Simulation summary

Compound  Case  Theory  Remark  Result
the aqueous cleavage of the Si-H bond of Si(NH2)3-H (a cluster model of hydrogen-rich nitride or polysilazane) by water  3 further explicit waters, in pure water, associative path  DLPNO-CCSD(T)/CBS//B3LYP-D4 plus ωB97M-V/SMD solvation  this method missed its lab check  ΔG(separated reactants → reactant complex) at 25 °C 16.0 kJ mol⁻¹; relative Gibbs energy of TS1 (Si-O bond forming and H transfer, 25 °C, separated reactants taken as zero) 81.0 kJ mol⁻¹; ΔG(INT1, adduct) at 25 °C relative to separated reactants -9.8 kJ mol⁻¹; Gibbs free energy of TS2 (Si–O bond formation and 2 H transfers) relative to the separated reactants at 25 °C 67.6 kJ mol⁻¹; ΔG(IM2) relative to isolated reactants (adduct, T = 25 °C) -14.8 kJ mol⁻¹; Gibbs free energy change from the isolated reactants to transition state 3 (silicon–hydrogen bond scission) at 25 °C 64.4 kJ mol⁻¹
Si–Si bond oxidation by HO2⁻ in water at a SiHF-Si edge site of the H-capped Si10 cage cluster modeling Si(100)  reactants plus 3 explicit H2O, etchant conc. 1 M, multistep oxidative route  ωB97M-V/SMD//B3LYP-D4  this method missed its lab check  ΔG(separated reactants → reactant complex) at 25 °C 19.2 kJ mol⁻¹; free energy of the adduct intermediate relative to the isolated reactants at 25 °C -38.2 kJ mol⁻¹; free energy of the second transition state (Si–O bond forming, Si–Si and O–O bonds breaking, hydrogen transfer) with respect to the isolated reactants at 25 °C -9.2 kJ mol⁻¹; Gibbs energy ΔG of the post-reactive complex relative to the reactants at infinite separation (25 °C) -532.8 kJ mol⁻¹
the aqueous cleavage of the Si-O bond of Si(OH)3-OSi(OH)3 (a cluster model of SiO2) by OH⁻  4 further explicit waters, etchant at 1 mol/L, associative path  ωB97M-V/SMD//B3LYP-D4  this method missed its lab check  ΔG(separated reactants → reactant complex) at 25 °C -37.7 kJ mol⁻¹; free energy of activation from the separated reactants to the first transition state at 25 °C (Si–O bond formation with 2 hydrogen transfers) 27.6 kJ mol⁻¹; free energy of the adduct intermediate relative to the isolated reactants at 25 °C 0.7 kJ mol⁻¹; ΔG‡(TS2) with respect to the separated reactants for Si–O bond scission at 25 °C 18.2 kJ mol⁻¹; Gibbs energy ΔG of the post-reactive complex relative to the reactants at infinite separation (25 °C) -16.2 kJ mol⁻¹
the aqueous cleavage of the Y-O bond of Y(OH)2(H2O)-OY(OH)2(H2O) (a cluster model of Y2O3) by water  3 further explicit waters, in pure water, hydrolysis  PBE0-D3(BJ)/SMD//B3LYP-D4  this method missed its lab check; includes the metal's uptake of water; the metal may hold too few waters; forms with a further bridge, which can be much lower, were left out  ΔG(separated reactants → reactant complex) at 25 °C -37.6 kJ mol⁻¹; Gibbs energy ΔG of the post-reactive complex relative to the reactants at infinite separation (25 °C) -10.8 kJ mol⁻¹
the aqueous cleavage of the Al-N bond of [Al(OH)3-NH2]⁻ (a cluster model of AlN in an alkali) by acid hydrolysis with H3O⁺  3 further explicit waters, etchant at 1 mol/L, hydrolysis  ωB97M-V/C-PCM//B3LYP-D4  this method missed its lab check; includes the metal's uptake of water; the metal may hold too few waters  ΔG(separated reactants → reactant complex) at 25 °C -123.2 kJ mol⁻¹; activation free energy ΔG‡ for breaking the Al-N bond at 25 °C (referenced to infinitely separated reactants) -98.6 kJ mol⁻¹; Gibbs energy ΔG of the post-reactive complex relative to the reactants at infinite separation (25 °C) -143.3 kJ mol⁻¹
the aqueous cleavage of the Si-N bond of Si(NH2)2(OH)-NHSiH3 (a cluster model of silicon nitride) by HCl  3 further explicit waters, etchant at 1 mol/L, its parts already together, associative path  LC-ωPBE-D3(BJ)/SMD//B3LYP-D4  this method missed its lab check  ΔG(separated reactants → reactant complex) at 25 °C -34.8 kJ mol⁻¹; free energy of activation from the separated reactants to the first transition state at 25 °C (Si–O bond formation with 3 hydrogen transfers) 20.2 kJ mol⁻¹; ΔG(INT1, adduct) at 25 °C relative to separated reactants -86.9 kJ mol⁻¹; free energy of the second transition state (3 hydrogen transfers) with respect to the isolated reactants at 25 °C 1.4 kJ mol⁻¹; ΔG(IM2) relative to isolated reactants (adduct, T = 25 °C) -55.8 kJ mol⁻¹; free energy of the Si–Cl bond-forming transition state TS3 relative to the isolated reactants at 25 °C 17.0 kJ mol⁻¹
Si nitride Si-N bond cleavage by HF + H3O⁺ (Si(NH2)F2-NHSiH3 cluster, water as solvent)  3 extra explicit H2O, [preassociated etchant] = 1 M, associative mechanism  ωB97M-V/C-PCM//B3LYP-D4  this method missed its lab check  ΔG(separated reactants → reactant complex) at 25 °C 14.8 kJ mol⁻¹; relative Gibbs energy of TS1 (Si-O bond forming and H transfer, 25 °C, separated reactants taken as zero) 20.8 kJ mol⁻¹; ΔG(INT1, adduct) at 25 °C relative to separated reactants -15.7 kJ mol⁻¹; free energy of the second transition state (3 hydrogen transfers) with respect to the isolated reactants at 25 °C -14.5 kJ mol⁻¹; ΔG(IM2) relative to isolated reactants (adduct, T = 25 °C) -17.7 kJ mol⁻¹; Gibbs free energy of TS3 (H transfer) relative to the separated reactants at 25 °C -14.7 kJ mol⁻¹
In-As bond oxidation in an aqueous medium with Br2 as the oxidizing agent (InAs represented by an InCl2(H2O)-AsH2 cluster)  microsolvated by 3 additional waters, 1 mol/L etchant, concerted oxidation  ωB97M-V/SMD//B3LYP-D4  this method missed its lab check; includes the metal's uptake of water; the metal may hold too few waters  ΔG(separated reactants → reactant complex) at 25 °C 15.7 kJ mol⁻¹; Gibbs energy ΔG of the post-reactive complex relative to the reactants at infinite separation (25 °C) -187.8 kJ mol⁻¹
Si-C bond breaking by NH2O⁻ in the water-solvated Si(OSiH3)3-CH3 cluster model of a low-permittivity organosilicate  associative pathway, 3 additional explicit waters, etchant concentration 1 mol/L  ωB97M-V/C-PCM//B3LYP-D4  this method missed its lab check  ΔG(separated reactants → reactant complex) at 25 °C 40.4 kJ mol⁻¹; Gibbs free energy of the first transition state (Si-O bond formation) relative to the separated reactants at 25 °C 51.9 kJ mol⁻¹; ΔG(INT1, adduct) at 25 °C relative to separated reactants 16.8 kJ mol⁻¹; ΔG of TS2 vs. separated reactants (Si–O formation, 25 °C) 72.7 kJ mol⁻¹; ΔG(IM2) relative to isolated reactants (adduct, T = 25 °C) 55.2 kJ mol⁻¹; Gibbs energy of the third transition state relative to the separated reactants (Si-C breaks and H transfer, 25 °C) 122.1 kJ/mol
the aqueous cleavage of the B-O bond of [B(OH)3-OSiH3]⁻ (a cluster model of borosilicate glass) by OH⁻  3 further explicit waters, etchant at 1 mol/L, dissociative path  ωB97M-V/SMD//B3LYP-D4  this method missed its lab check; continuum solvation is poor at so high a charge  ΔG(separated reactants → reactant complex) at 25 °C 34.2 kJ mol⁻¹; Gibbs energy of the first transition state relative to the separated reactants (B-O breaks, 25 °C) 57.3 kJ/mol; relative Gibbs free energy of the intermediate at 25 °C (bond broken and not replaced, separated reactants = 0) 30.4 kJ mol⁻¹; ΔG of TS2 vs. separated reactants (B–O formation, 25 °C) 58.9 kJ mol⁻¹; Gibbs energy ΔG of the post-reactive complex relative to the reactants at infinite separation (25 °C) 7.6 kJ mol⁻¹
OH⁻-induced gallium–nitrogen bond scission in [Ga(OH)3–NH2]⁻(aq) (a molecular model of GaN under basic conditions)  extra explicit H2O: 3, etchant: 1 mol/L, reaction type: hydrolysis  PBE0-D3(BJ)/SMD//B3LYP-D4  this method missed its lab check; continuum solvation is poor at so high a charge; includes the metal's uptake of water; the metal may hold too few waters  ΔG(separated reactants → reactant complex) at 25 °C 11.7 kJ mol⁻¹; activation free energy ΔG‡ for breaking the Ga-N bond at 25 °C (referenced to infinitely separated reactants) 19.6 kJ mol⁻¹; Gibbs energy ΔG of the post-reactive complex relative to the reactants at infinite separation (25 °C) -1.4 kJ mol⁻¹
cleavage by HF in water of the Si–N bond of a corner SiH-NH unit in the silicon nitride cage cluster Si4(NH)6 with its remaining corners capped by H  associative pathway, 3 additional explicit waters, etchant concentration 1 mol/L  LC-ωPBE-D3(BJ)/SMD//B3LYP-D4  this method missed its lab check  ΔG(separated reactants → reactant complex) at 25 °C 5.2 kJ mol⁻¹; Gibbs free energy of the first transition state (Si-F bond formation) relative to the separated reactants at 25 °C 16.8 kJ mol⁻¹; free energy of the adduct intermediate relative to the isolated reactants at 25 °C -55.1 kJ mol⁻¹; Gibbs energy ΔG of the post-reactive complex relative to the reactants at infinite separation (25 °C) -117.1 kJ mol⁻¹